Computed values

Q: What does r2SCAN-D4//ωB97X-D3(BJ) give for the gas-phase ion-pair formation e⁻ + SeH(vinyl) → Se(vinyl)⁺ (rearranged) + H⁻ + e⁻ (remark: not checked against measurements; a ground state's spin is unsure)?
A: The thermochemical threshold at 0 K is 10.83 eV.

Task: estimate the r2SCAN-D4//ωB97X-D3(BJ) result for the WF₂⁺ + Cl + 2e⁻ channel in electron ionization of gaseous WF₂Cl (remark: not checked against measurements).
Answer: thermochemical threshold at 0 K 12.57 eV

Q: What does CCSD(T)//ωB97X-D3(BJ) give for dissociative electron capture by In(SH)₂ in the gas phase giving In(SH) + SH⁻ (remark: not checked against measurements)?
A: The thermochemical threshold at 0 K is -0.92 eV.

Task: estimate the r2SCAN-D4//ωB97X-D3(BJ) result for electron-attachment-induced CF₃ loss from gas-phase C₅F₁₀O giving CF₃CFC(O)CF₃⁻ (parent molecule: perfluoro(3-methyl-2-butanone)) (remark: not checked against measurements).
Answer: thermochemical threshold at 0 K -0.14 eV

Task: estimate the r2SCAN-D4//ωB97X-D3(BJ) result for the gas-phase dissociative ionization e⁻ + InMe(SMe) → In(SMe) + CH3⁺ + 2 e⁻ (remark: not checked against measurements).
Answer: thermochemical threshold at 0 K 11.01 eV

Q: What does PBE0-D3(BJ)//ωB97X-D3(BJ) give for the gas-phase dissociative ionization e⁻ + PtI3 → PtI2 + I⁺ + 2 e⁻ (remark: not checked against measurements; includes a large, rough spin-orbit shift)?
A: The thermochemical threshold at 0 K is 11.78 eV.

Q: What does B2GP-PLYP-D3(BJ)//ωB97X-D3(BJ) give for the Cl-loss channel forming AlHCl⁻ in DEA to gaseous AlHCl₂ (remark: not checked against measurements)?
A: The thermochemical threshold at 0 K is 3.52 eV.

Q: What does PBE0-D3(BJ)//ωB97X-D3(BJ) give for the FeF(CO)⁺ + F + 2e⁻ channel in electron ionization of gaseous FeF₂(CO) (remark: not checked against measurements)?
A: The thermochemical threshold at 0 K is 12.72 eV.